- amorphous InGaZnO_x (In/Ga/Zn molar ratio 1/2/1), In atom (bonded to 5 O; 3.49 Å from the defect) at an O vacancy holding one H (charge -1; as H on metal; the missing O was bonded to 1 In, 2 Ga and 1 Zn; nearest metals Zn at 1.8 Å, In at 2.2 Å, Ga at 2.4 Å, Ga at 3.1 Å and Zn at 3.4 Å): r²SCAN (remark: such values missed their lab check, which had only other elements; a learned potential made the glass; it may ionize in a larger cell; metals trap two of the electrons, and in HSE06 such forms are almost never as stable as charge +1) ¹¹⁵In C_Q -272 MHz, asymmetry parameter η of the electric field gradient tensor 0.38
- CH₃_ad → CH₂_ad + H_ad on Mo(110) with a pre-existing CH₃ adlayer of density 7.1 nm⁻², cell cross-section 1.12 nm^2: harmonic transition-state theory on RPBE//rev-vdW-DF2 (remark: the layer rearranges into a higher form than its reference, and a lower one may exist) log10 of the site-normalized backward rate constant in s⁻¹ at unit coverages, 300 °C 5.4